With r2SCAN+rVV10//rev-vdW-DF2, we obtain for Ru(chd)(CO)3 adsorbed on Ru(0001) (chd: 1,3-cyclohexadiene) (remark: the same calculation in rev-vdW-DF2 missed its lab check on binding energies) a ΔG of adsorption at 200 °C and a pressure of 10 Pa, harmonic adsorbate model of -2.79 eV, a ΔG of adsorption at 300 °C and a pressure of 10 Pa, harmonic adsorbate model of -2.45 eV and a ΔG of adsorption at 400 °C and a pressure of 10 Pa, harmonic adsorbate model of -2.12 eV.
With RPBE//rev-vdW-DF2, we obtain for AlI3 adsorbed on Al3Sc(111) exposing both Al and Sc atoms (remark: the same calculation in rev-vdW-DF2 missed its lab check on binding energies) a ΔG of adsorption at 200 °C and a pressure of 10 Pa, harmonic adsorbate model of 0.03 eV, a ΔG of adsorption at 300 °C and a pressure of 10 Pa, harmonic adsorbate model of 0.29 eV and a ΔG of adsorption at 400 °C and a pressure of 10 Pa, harmonic adsorbate model of 0.55 eV.
Calculations on cyclo[CH(SiI3)CHCHCHCH] adsorbed on Si-terminated NiSi2(111) with optB88-vdW//rev-vdW-DF2 (remark: the same calculation in rev-vdW-DF2 missed its lab check on binding energies) yield a ΔG of adsorption at 200 °C and a pressure of 10 Pa, harmonic adsorbate model of -0.20 eV, a ΔG of adsorption at 300 °C and a pressure of 10 Pa, harmonic adsorbate model of 0.12 eV and a ΔG of adsorption at 400 °C and a pressure of 10 Pa, harmonic adsorbate model of 0.45 eV.
Calculations on Al(CH3)2F/Rh(211) with rev-vdW-DF2 (remark: this method missed its lab check on binding energies; some starts fell apart, so it may be short-lived) yield a ΔG of adsorption at 200 °C and a pressure of 10 Pa, harmonic adsorbate model of -1.02 eV, a ΔG of adsorption at 300 °C and a pressure of 10 Pa, harmonic adsorbate model of -0.76 eV and a ΔG of adsorption at 400 °C and a pressure of 10 Pa, harmonic adsorbate model of -0.50 eV.
With rev-vdW-DF2, we obtain for a Si3H8 surface species on C54-TiSi2(131) with Si and Ti in the outermost layer (axis lengths a < b < c) (remark: this method missed its lab check on binding energies) a ΔG of adsorption at 200 °C and a pressure of 10 Pa, harmonic adsorbate model of -0.76 eV, a ΔG of adsorption at 300 °C and a pressure of 10 Pa, harmonic adsorbate model of -0.44 eV and a ΔG of adsorption at 400 °C and a pressure of 10 Pa, harmonic adsorbate model of -0.12 eV.
Calculations on SiH3CH3 adsorbed on Mo(110) with rev-vdW-DF2 (remark: this method missed its lab check on binding energies; some starts fell apart, so it may be short-lived) yield a ΔG of adsorption at 200 °C and a pressure of 10 Pa, harmonic adsorbate model of -0.85 eV, a ΔG of adsorption at 300 °C and a pressure of 10 Pa, harmonic adsorbate model of -0.59 eV and a ΔG of adsorption at 400 °C and a pressure of 10 Pa, harmonic adsorbate model of -0.34 eV.
With rev-vdW-DF2, we obtain for Si2Cl6 adsorbed on Ni/Si-terminated NiSi(010) (axes b < a < c) (remark: this method missed its lab check on binding energies) a ΔG of adsorption at 200 °C and a pressure of 10 Pa, harmonic adsorbate model of 0.77 eV, a ΔG of adsorption at 300 °C and a pressure of 10 Pa, harmonic adsorbate model of 1.03 eV and a ΔG of adsorption at 400 °C and a pressure of 10 Pa, harmonic adsorbate model of 1.28 eV.
Calculations on adsorbed SiCl2I2 on Si-terminated Mo3Si(110) with RPBE//rev-vdW-DF2 (remark: the same calculation in rev-vdW-DF2 missed its lab check on binding energies) yield a ΔG of adsorption at 200 °C and a pressure of 10 Pa, harmonic adsorbate model of 0.76 eV, a ΔG of adsorption at 300 °C and a pressure of 10 Pa, harmonic adsorbate model of 1.03 eV and a ΔG of adsorption at 400 °C and a pressure of 10 Pa, harmonic adsorbate model of 1.30 eV.